Computed values

r²SCAN+U gives FeSn3P6O24 (space group R3) a mean Bader charge (Fe) of 2.08 e, a mean Bader charge (Sn) of 2.80 e, a mean Bader charge (P) of 3.92 e and a mean Bader charge (O) of -1.42 e.